At the DFT (r2SCAN) level, CaTaWC in C2/m shows a density of 8.43 g/cm³, a signed distance to the hull of all other phases (positive above) of 71 meV per atom, an atomisation energy per atom of 6.68 eV/atom and an electronic density of states at the Fermi level N(EF) of 0.26 per eV per atom.